{"formula": "Pb2HfTiO6", "sg": "P4/mmm", "xc": "r²SCAN", "remark": "doubtful: it includes the strain energy of another functional's geometry", "formation energy [eV per atom]": -2.7}
{"formula": "In7Sn", "sg": "P-6m2", "xc": "PET-MAD-S 1.6 (machine-learned potential)", "formation energy [eV per atom]": 0.0}